Calculated properties

Compound	Space group	System	Theory	Remark	Isotropic part of the ¹¹⁵In hyperfine interaction [MHz]	¹¹⁵In dipolar hyperfine coupling T (A∥ = A_iso + 2T) [MHz]
bixbyite indium(III) oxide	-	indium-site lithium, charge -1, spin 1/2, on the In site with 6 O at a mean 2.19 Å, about C1 symmetry, nucleus: In with 6 O at 2.09 to 2.28 Å, 2.28 Å from the atom with the most spin	DD-PBE0 on HSE06 geometries	this charge is never the stable one; the isotropic part lacks core polarization	-55.7	-1.94
IGZO	P2/m, #10	hydrogen interstitial adjacent to a missing indium atom, Ga and Zn ordered in rows, charge -1, spin 1/2, on the In site with 6 O at a mean 2.19 Å, about Cs symmetry, nucleus: In with 6 O at 2.12 to 2.27 Å, 3.99 Å from the atom with the most spin, mean of 2 alike	PBEsol on HSE06 geometries	the isotropic part lacks core polarization	-12.9	0.16